Relaxed structures from a DFT study of C6H6 adsorbed on Si/Ti-terminated C54-TiSi2(131) (axes a < b < c)

They can include metastable forms and reference structures, such as a clean host or a free molecule. Learned potentials proposed many of the starting structures, and made any amorphous part.

A slab (C6H6Si48Ti24), relaxed in rev-vdW-DF2 with the first 36 atoms held:
84
Lattice="11.2998 0 0 -0.3276 9.7828 0 0 0 25" pbc="T T F"
Ti 2.534 0.134 6.02
Si -0.004 1.211 6
Si 8.731 2.317 6.04
Ti 6.192 3.394 6.02
Si 3.653 4.472 6
Si 1.088 5.578 6.04
Ti 9.849 6.655 6.02
Si 7.311 7.733 6
Si 4.746 8.839 6.04
Si 6.667 0.95 6.575
Si 4.103 2.057 6.615
Ti 1.564 3.134 6.596
Si 10.325 4.211 6.575
Si 7.76 5.317 6.615
Ti 5.221 6.395 6.596
Si 2.682 7.472 6.575
Si 0.117 8.578 6.615
Ti 8.879 9.656 6.596
Si 4.083 0.167 8.302
Si 1.518 1.274 8.342
Ti 10.279 2.351 8.322
Si 7.74 3.428 8.302
Si 5.175 4.535 8.342
Ti 2.636 5.612 8.322
Si 0.098 6.689 8.302
Si 8.832 7.796 8.342
Ti 6.294 8.873 8.322
Si 8.189 1.013 8.918
Ti 5.651 2.09 8.898
Si 3.112 3.168 8.878
Si 0.547 4.274 8.918
Ti 9.308 5.351 8.898
Si 6.769 6.428 8.878
Si 4.204 7.535 8.918
Ti 1.666 8.612 8.898
Si 10.427 9.69 8.878
Si 0.523 2.385 10.621
Si 4.179 5.653 10.633
Si 7.83 8.899 10.617
Si 5.598 0.261 10.694
Ti 3.049 1.336 10.677
Si 9.244 3.519 10.688
Ti 6.71 4.588 10.687
Si 1.616 6.784 10.681
Ti 10.36 7.849 10.676
Ti 9.748 1.024 11.152
Si 7.213 2.143 11.217
Ti 2.082 4.301 11.176
Si 10.882 5.403 11.164
Ti 5.749 7.569 11.245
Si 3.247 8.679 11.178
Si 4.631 3.246 11.282
Si 8.261 6.514 11.303
Si 0.632 9.776 11.258
Ti 7.149 0.248 12.891
Si 4.675 1.312 12.925
Ti 10.792 3.536 12.865
Si 8.34 4.502 12.933
Ti 3.151 6.823 12.885
Si 0.696 7.804 12.91
Si 1.997 2.483 13.004
Si 5.619 5.723 12.985
Si 9.28 9.007 12.965
Ti 2.543 0.006 13.426
Si 8.842 2.01 13.438
Si 3.535 4.363 13.391
Ti 9.878 6.513 13.428
Si -0.025 1.044 13.452
Si 1.1 5.373 13.507
Si 7.321 7.559 13.526
Si 4.733 8.678 13.544
Ti 6.165 3.3 13.845
H 4.269 1.65 15.846
C 5.09 2.367 15.832
C 4.813 3.752 15.85
C 7.209 4.234 15.842
C 5.871 4.691 15.803
H 5.656 5.76 15.829
H 6.643 0.847 15.865
C 6.424 1.917 15.854
C 7.475 2.856 15.907
H 8.026 4.954 15.873
H 8.506 2.508 15.985
H 3.784 4.096 15.954

A slab (C6H6Si48Ti24), relaxed in rev-vdW-DF2 with the first 36 atoms held:
84
Lattice="11.2998 0 0 -0.3276 9.7828 0 0 0 25" pbc="T T F"
Ti 2.534 0.134 6.02
Si -0.004 1.211 6
Si 8.731 2.317 6.04
Ti 6.192 3.394 6.02
Si 3.653 4.472 6
Si 1.088 5.578 6.04
Ti 9.849 6.655 6.02
Si 7.311 7.733 6
Si 4.746 8.839 6.04
Si 6.667 0.95 6.575
Si 4.103 2.057 6.615
Ti 1.564 3.134 6.596
Si 10.325 4.211 6.575
Si 7.76 5.317 6.615
Ti 5.221 6.395 6.596
Si 2.682 7.472 6.575
Si 0.117 8.578 6.615
Ti 8.879 9.656 6.596
Si 4.083 0.167 8.302
Si 1.518 1.274 8.342
Ti 10.279 2.351 8.322
Si 7.74 3.428 8.302
Si 5.175 4.535 8.342
Ti 2.636 5.612 8.322
Si 0.098 6.689 8.302
Si 8.832 7.796 8.342
Ti 6.294 8.873 8.322
Si 8.189 1.013 8.918
Ti 5.651 2.09 8.898
Si 3.112 3.168 8.878
Si 0.547 4.274 8.918
Ti 9.308 5.351 8.898
Si 6.769 6.428 8.878
Si 4.204 7.535 8.918
Ti 1.666 8.612 8.898
Si 10.427 9.69 8.878
Ti 6.702 4.576 10.623
Si 4.182 5.644 10.609
Si 7.828 8.916 10.613
Si 5.597 0.248 10.668
Ti 3.047 1.321 10.668
Si 0.51 2.418 10.657
Si 9.246 3.491 10.661
Si 1.614 6.778 10.684
Ti 10.363 7.846 10.684
Ti 9.726 1.039 11.236
Si 7.213 2.139 11.176
Si 10.823 5.378 11.165
Si 8.239 6.531 11.245
Ti 5.741 7.567 11.216
Si 3.228 8.673 11.186
Si 0.943 0.018 11.267
Si 4.608 3.265 11.28
Ti 2.091 4.32 11.293
Si 8.256 4.558 12.796
Ti 7.135 0.264 12.876
Si 4.683 1.268 12.885
Si 5.691 5.716 12.945
Ti 3.203 6.811 12.856
Si 2.008 2.44 12.96
Si 0.643 7.893 12.954
Si 9.295 8.972 12.961
Ti 10.76 3.621 13.075
Ti 2.553 0.019 13.449
Ti 6.195 3.244 13.43
Si 3.757 4.291 13.443
Si 1.079 5.57 13.41
Si -0.007 1.015 13.457
Si 8.658 2.149 13.472
Ti 9.852 6.481 13.489
Si 7.264 7.574 13.47
Si 4.758 8.651 13.544
C 9.689 4.802 15.393
C 1.138 5.535 15.437
H 8.648 4.506 15.535
C 10.695 3.771 15.564
C 0.731 4.126 15.581
C 0.079 6.54 15.699
H 10.391 2.762 15.838
H 1.503 3.38 15.783
H 2.125 5.779 15.84
C 10.049 6.148 15.754
H 0.37 7.547 15.998
H 9.273 6.853 16.069

A slab (C6H6Si48Ti24), relaxed in rev-vdW-DF2 with the first 36 atoms held:
84
Lattice="11.2998 0 0 -0.3276 9.7828 0 0 0 25" pbc="T T F"
Ti 2.534 0.134 6.02
Si -0.004 1.211 6
Si 8.731 2.317 6.04
Ti 6.192 3.394 6.02
Si 3.653 4.472 6
Si 1.088 5.578 6.04
Ti 9.849 6.655 6.02
Si 7.311 7.733 6
Si 4.746 8.839 6.04
Si 6.667 0.95 6.575
Si 4.103 2.057 6.615
Ti 1.564 3.134 6.596
Si 10.325 4.211 6.575
Si 7.76 5.317 6.615
Ti 5.221 6.395 6.596
Si 2.682 7.472 6.575
Si 0.117 8.578 6.615
Ti 8.879 9.656 6.596
Si 4.083 0.167 8.302
Si 1.518 1.274 8.342
Ti 10.279 2.351 8.322
Si 7.74 3.428 8.302
Si 5.175 4.535 8.342
Ti 2.636 5.612 8.322
Si 0.098 6.689 8.302
Si 8.832 7.796 8.342
Ti 6.294 8.873 8.322
Si 8.189 1.013 8.918
Ti 5.651 2.09 8.898
Si 3.112 3.168 8.878
Si 0.547 4.274 8.918
Ti 9.308 5.351 8.898
Si 6.769 6.428 8.878
Si 4.204 7.535 8.918
Ti 1.666 8.612 8.898
Si 10.427 9.69 8.878
Si 0.517 2.39 10.624
Si 4.174 5.653 10.628
Si 7.829 8.909 10.622
Si 5.603 0.259 10.683
Ti 3.046 1.331 10.683
Si 9.256 3.519 10.682
Ti 6.705 4.591 10.678
Si 1.619 6.782 10.682
Ti 10.359 7.851 10.684
Ti 9.739 1.034 11.185
Si 7.224 2.151 11.201
Ti 2.085 4.302 11.198
Si 10.886 5.407 11.174
Ti 5.747 7.565 11.223
Si 3.247 8.67 11.181
Si 0.952 0.001 11.278
Si 4.617 3.263 11.292
Si 8.263 6.521 11.286
Ti 7.134 0.275 12.893
Si 4.681 1.294 12.893
Ti 10.79 3.544 12.881
Si 8.337 4.538 12.902
Ti 3.149 6.811 12.895
Si 0.698 7.808 12.911
Si 1.971 2.469 12.975
Si 5.639 5.722 12.967
Si 9.284 8.999 12.966
Ti 2.554 0.005 13.434
Ti 9.872 6.522 13.431
Si 11.256 1.054 13.489
Si 8.769 2.083 13.476
Si 3.577 4.316 13.456
Si 1.101 5.372 13.519
Si 7.296 7.565 13.51
Si 4.753 8.643 13.528
Ti 6.21 3.269 13.555
H 5.3 4.376 15.821
H 4.546 2.013 16.06
C 6.026 3.591 16.053
H 7.702 4.956 16.13
C 5.595 2.263 16.226
C 7.374 3.924 16.271
C 6.499 1.289 16.665
C 8.27 2.943 16.708
H 6.165 0.259 16.8
C 7.827 1.635 16.919
H 9.317 3.199 16.878
H 8.534 0.873 17.251

A slab (C6H6Si48Ti24), relaxed in rev-vdW-DF2 with the first 36 atoms held:
84
Lattice="11.2998 0 0 -0.3276 9.7828 0 0 0 25" pbc="T T F"
Ti 2.534 0.134 6.02
Si -0.004 1.211 6
Si 8.731 2.317 6.04
Ti 6.192 3.394 6.02
Si 3.653 4.472 6
Si 1.088 5.578 6.04
Ti 9.849 6.655 6.02
Si 7.311 7.733 6
Si 4.746 8.839 6.04
Si 6.667 0.95 6.575
Si 4.103 2.057 6.615
Ti 1.564 3.134 6.596
Si 10.325 4.211 6.575
Si 7.76 5.317 6.615
Ti 5.221 6.395 6.596
Si 2.682 7.472 6.575
Si 0.117 8.578 6.615
Ti 8.879 9.656 6.596
Si 4.083 0.167 8.302
Si 1.518 1.274 8.342
Ti 10.279 2.351 8.322
Si 7.74 3.428 8.302
Si 5.175 4.535 8.342
Ti 2.636 5.612 8.322
Si 0.098 6.689 8.302
Si 8.832 7.796 8.342
Ti 6.294 8.873 8.322
Si 8.189 1.013 8.918
Ti 5.651 2.09 8.898
Si 3.112 3.168 8.878
Si 0.547 4.274 8.918
Ti 9.308 5.351 8.898
Si 6.769 6.428 8.878
Si 4.204 7.535 8.918
Ti 1.666 8.612 8.898
Si 10.427 9.69 8.878
Si 0.498 2.393 10.62
Si 4.184 5.64 10.618
Si 1.649 6.742 10.626
Si 7.815 8.921 10.591
Si 5.583 0.279 10.7
Ti 3.039 1.335 10.694
Si 9.24 3.525 10.712
Ti 6.703 4.596 10.685
Ti 10.358 7.835 10.657
Si 7.212 2.162 11.192
Ti 2.102 4.282 11.193
Si 10.892 5.402 11.205
Ti 5.74 7.569 11.189
Si 3.246 8.667 11.169
Ti 9.727 1.029 11.307
Si 4.618 3.247 11.283
Si 8.258 6.53 11.282
Si 0.606 9.772 11.294
Si 0.752 7.692 12.703
Ti 7.123 0.293 12.879
Ti 10.792 3.572 12.905
Ti 3.157 6.79 12.876
Si 9.194 8.901 12.926
Si 4.649 1.291 13.001
Si 2 2.514 13.029
Si 8.341 4.604 12.98
Si 5.649 5.742 12.97
Si 0.024 1.145 13.388
Si 8.671 2.198 13.536
Ti 6.199 3.275 13.454
Si 3.634 4.318 13.512
Si 7.17 7.606 13.503
Si 4.746 8.648 13.483
Ti 2.147 9.739 13.477
Si 1.183 5.285 13.57
Ti 9.918 6.605 13.558
C 10.087 8.721 14.923
C -0.055 9.736 14.985
C 1.293 9.129 15.337
H 9.153 9.2 15.271
H 2.395 0.11 15.639
C 10.302 7.421 15.573
H 0.035 0.717 15.755
H 9.4 6.888 15.928
C 1.347 7.915 16.081
C 0.246 7.088 16.183
H 2.298 7.621 16.527
H 0.323 6.144 16.726

A slab (C6H6Si48Ti24), relaxed in rev-vdW-DF2 with the first 36 atoms held:
84
Lattice="11.2998 0 0 -0.3276 9.7828 0 0 0 25" pbc="T T F"
Ti 2.534 0.134 6.02
Si -0.004 1.211 6
Si 8.731 2.317 6.04
Ti 6.192 3.394 6.02
Si 3.653 4.472 6
Si 1.088 5.578 6.04
Ti 9.849 6.655 6.02
Si 7.311 7.733 6
Si 4.746 8.839 6.04
Si 6.667 0.95 6.575
Si 4.103 2.057 6.615
Ti 1.564 3.134 6.596
Si 10.325 4.211 6.575
Si 7.76 5.317 6.615
Ti 5.221 6.395 6.596
Si 2.682 7.472 6.575
Si 0.117 8.578 6.615
Ti 8.879 9.656 6.596
Si 4.083 0.167 8.302
Si 1.518 1.274 8.342
Ti 10.279 2.351 8.322
Si 7.74 3.428 8.302
Si 5.175 4.535 8.342
Ti 2.636 5.612 8.322
Si 0.098 6.689 8.302
Si 8.832 7.796 8.342
Ti 6.294 8.873 8.322
Si 8.189 1.013 8.918
Ti 5.651 2.09 8.898
Si 3.112 3.168 8.878
Si 0.547 4.274 8.918
Ti 9.308 5.351 8.898
Si 6.769 6.428 8.878
Si 4.204 7.535 8.918
Ti 1.666 8.612 8.898
Si 10.427 9.69 8.878
Si 0.515 2.385 10.627
Si 4.173 5.648 10.637
Ti 10.356 7.85 10.644
Si 7.834 8.895 10.6
Si 5.59 0.249 10.675
Ti 3.049 1.326 10.69
Si 9.255 3.518 10.674
Ti 6.7 4.595 10.679
Si 1.625 6.76 10.664
Ti 9.718 1.039 11.191
Si 7.221 2.16 11.159
Ti 2.082 4.295 11.232
Si 10.875 5.407 11.176
Ti 5.744 7.555 11.248
Si 3.207 8.66 11.222
Si 0.953 0.002 11.29
Si 4.593 3.27 11.297
Si 8.268 6.523 11.296
Ti 7.2 0.293 12.815
Si 0.611 7.796 12.797
Si 4.692 1.227 12.889
Ti 10.793 3.526 12.872
Si 8.336 4.53 12.905
Si 1.971 2.442 13.009
Si 5.661 5.706 12.986
Ti 3.133 6.815 12.96
Si 9.348 8.994 12.997
Ti 6.214 3.244 13.436
Ti 9.852 6.502 13.446
Si 11.218 1.081 13.48
Si 8.759 2.11 13.52
Si 3.651 4.262 13.506
Si 1.048 5.377 13.491
Si 7.371 7.588 13.491
Si 4.937 8.681 13.538
Ti 2.197 9.686 13.65
H 2.951 6.808 15.055
C 2.846 7.924 15.074
C 4.111 8.701 15.349
C 4.086 0.365 15.515
H 4.912 1.079 15.561
H 0.749 7.661 15.592
C 1.578 8.372 15.555
C 2.808 0.819 15.847
C 1.368 9.715 15.892
H 2.66 1.881 16.051
H 4.779 8.294 16.132
H 0.715 0.285 16.209
